Computed values

When a surface Al atom (bonded to 3 O, and to O of the adsorbate; 0.6 Å below the adsorbate-free surface's top heavy atom) beside reacted H2O (split into OH (on Al) and H (on O)) on pristine surface of amorphous Al<sub>2</sub>O<sub>3</sub> (surface concentration Γ = 0.90 nm⁻²) is calculated with PBEsol ΔSCF on r²SCAN+rVV10 geometries (remark: one small patch, and a learned potential made the glass; other products may be lower), the Al 2p3/2 CLS relative to the substrate component is 0.22 eV.